[LDA] Zn₆S₅Se (P3m1), S-site Br (Br_S) (site 5 of 5), 1/20 substitution: computed largest gap near E_F = 1.282 eV, computed energy gap between occupied and unoccupied states = 0.000 eV
[PBEsol] ScInSi₂O₇ (C2), neutral Si self-interstitial (Siᵢ), 33-atom supercell: computed largest gap near E_F = 1.978 eV, computed energy gap between occupied and unoccupied states = 1.978 eV
[B3LYP] BaTiO3 (Pm), neutral O interstitial, under -1% of biaxial strain in the (001) plane, 30-atom cell: computed largest gap near E_F = 3.635 eV, computed energy gap between occupied and unoccupied states = 3.635 eV; vs experiment: undoped BaTiO3 (perovskite, P4mm): band gap = 3.3 eV (approximate)
[HSEsol] InGaAl₂O₆ (Cm): computed largest gap near E_F = 4.082 eV, computed energy gap between occupied and unoccupied states = 4.082 eV